Simulation summary

a mean-field microkinetic model on rev-vdW-DF2 (worse than guessing on published processes) predicts that the Rh(C$_{2}$H$_{4}$)$_{2}$(acac)/purge/SiH$_{4}$/purge cycle for thermal ALD of Rh on Rh(100) (doses: 10 Pa for 2 s then 100 Pa for 10 s, with 5 s purges, acac: acetylacetonate) (remark: this model missed its lab check; the model has no sink for the precursor's carbon, so any that stays limits growth; no growth of Rh, with solid Si favoured; that may be false, as this functional puts deposition too far uphill) has a net growth per cycle (GPC) of Rh at 100 °C of 0.00 atoms/nm², a net growth per cycle (GPC) of Rh at 200 °C of 0.00 atoms/nm², a net growth per cycle (GPC) of Rh at 300 °C of 0.00 atoms/nm² and a net growth per cycle (GPC) of Rh at 400 °C of 0.00 atoms/nm².